r2SCAN+rVV10 run on PdTe2(0001)/WSe2(0001) finished: shortest interfacial contact distance = 3.58 Å, interface dipole = 0.130 eV